Calculated properties

clean tungsten (110) surface, reaction HfCp(OMe)3 → C8H13HfO3* + H* (by C-H scission; HfCp(OMe)3 = (cyclopentadienyl)trimethoxohafnium) at a full inhibitor layer of aniline (bound by aniline → C6H6N* + ½ H2; 2.7 per nm²), 1.48 nm² periodic slab model
functional: r2SCAN+rVV10
remark: not checked against measurements
transition-state energy (relative to the separated reactants): 0.22 eV
activation barrier (from the adsorbed state): 1.14 eV
shift of the transition-state energy by the inhibitor (inhibited less uninhibited surface, each at its best site): 3.52 eV
reaction energy (from the separated reactants to the adsorbed products): -1.15 eV

clean copper (111) surface, reaction HfCp(OMe)3 → Hf(C5H5)(OMe)2* + OMe* (HfCp(OMe)3 = (cyclopentadienyl)trimethoxohafnium) at a full inhibitor layer of acetic acid (bound by AcOH → C2H3O2* + ½ H2; 6.7 per nm²), 1.48 nm² periodic slab model
functional: r2SCAN+rVV10
remark: not checked against measurements; an unconfirmed saddle; the inhibitors move aside, over an unknown barrier
transition-state energy (relative to the separated reactants): 1.39 eV
activation barrier (from the adsorbed state): 1.90 eV
shift of the transition-state energy by the inhibitor (inhibited less uninhibited surface, each at its best site): 2.14 eV

amorphous MoO3 with an OH density of 4.1 nm⁻², as a model of native Mo oxide, reaction Ru(EtCp)2 → C14H17Ru* + H* (by C-H scission; Ru(EtCp)2 = bis(ethylcyclopentadienyl)ruthenium) at a full inhibitor layer of butylphosphonic acid (bound by BuPO3H2 + OH* → PC4H10O3* + H2O; 3.4 per nm²), 1.46 nm² periodic slab model
functional: optB88-vdW//r2SCAN+rVV10
remark: not checked against measurements; a structure isn't fully relaxed; from a constrained structure, not a true saddle; one patch of a glass that a learned potential made
transition-state energy (relative to the separated reactants): 1.54 eV
activation barrier (from the adsorbed state): 2.60 eV
shift of the transition-state energy by the inhibitor (inhibited less uninhibited surface, each at its best site): 1.66 eV

clean ruthenium (0001) surface, reaction Ru(EtCp)2 → C14H17Ru* + H* (by C-H scission; Ru(EtCp)2 = bis(ethylcyclopentadienyl)ruthenium) at a full inhibitor layer of butyl(dimethylamino)dimethylsilane (bound by SiMe2(nBu)(NMe2) → SiC8H20N* + ½ H2; 1.9 per nm²), less one molecule per cell,, 1.57 nm² periodic slab model
functional: rev-vdW-DF2//r2SCAN+rVV10
remark: not checked against measurements; an unconfirmed saddle; the inhibitors move aside, over an unknown barrier
transition-state energy (relative to the separated reactants): 0.12 eV
activation barrier (from the adsorbed state): 0.76 eV
shift of the transition-state energy by the inhibitor (inhibited less uninhibited surface, each at its best site): 1.96 eV